First-principles data

Task: estimate the LAK result for Cs4KCuO2Se (P4/mmm).
Answer: volume 35.5 Å³/atom

Q: What does HSE06 give for Mg2RuH6 (Fm-3m) (at 3 gigapascals)?
A: The volume is 7.6 Å³/atom.

Task: estimate the vdW-DF2 result for Ni3Se (Cmcm).
Answer: density of states within about 0.2 eV of the Fermi level 1.155 states/eV per atom

Q: What does rMS-RPBEl give for zinc-blende Si0.5Sn0.5 (biaxially strained by +0.75% in the (111) plane)?
A: The volume is 28.0 Å³/atom.

Q: What does rev-vdW-DF2 give for Hf4TaS9Te (P3m1)?
A: The volume is 22.1 Å³/atom.

Q: What does rev-vdW-DF2 give for PbSnTe2 (P4/mmm)?
A: The volume is 34.8 Å³/atom.

Q: What does r²SCAN give for ZnY2SnN4 (I-42m)?
A: The hole mass (harmonic mean over directions) is 2.371 m_e.

Q: What does CHGNet 0.3.0 (machine-learned potential) give for CoGe2 (Cmce) (uniaxial [100] strain of -2%)?
A: The volume is 14.7 Å³/atom.

Q: What does r²SCAN give for WNb2Ge2Si4 (C2/m) (+1% uniaxial strain along [001])?
A: The lattice constant a is 12.86 Å, the lattice constant b is 3.283 Å, the lattice constant c is 8.229 Å, the density is 7.798 g/cm³, the mean distance to the nearest neighbour is 2.657 Å and the shortest distance from W to its first shell of neighbours is 2.657 Å.

Q: What does r²SCAN give for Ti2CuAl2 (I4mm) (+2% biaxial (001) strain at constant perpendicular cell length)?
A: The mean distance to the nearest neighbour is 2.702 Å, the shortest distance from Al to its first shell of neighbours is 2.548 Å and the longest distance from Al to its first shell of neighbours is 2.904 Å.

Q: What does r²SCAN give for AlB4N5 (I-4)?
A: The mean electron effective mass is 0.40 m_e.

Task: estimate the rev-vdW-DF2 result for TaCoS2 (P2_1/c) (at 6 gigapascals).
Answer: lattice constant a 6.771 Å, lattice constant b 5.818 Å, lattice constant c 7.458 Å, density 8.059 g/cm³, mean distance to the nearest neighbour 2.292 Å and mean distance from the S site to its first shell of neighbours 2.400 Å